First-principles data

formula	symmetry	theory	remark	mean distance from the Al site to its first shell of neighbours [Å]
Al6N4PAs	P3m1	r2SCAN	doubtful: the result may have an error that comes from the set-up or the analysis	2.031
monoclinic Al₂Cu₂SO₃	Cm, #8	r2SCAN	-	1.928